Simulation summary

monoclinic Mg₃ZnCd₂O₆ (Pm) / DFT-r2SCAN / mixing energy relative to MgZnO₂ and MgCdO₂ in the Pm structure 0.820 meV/atom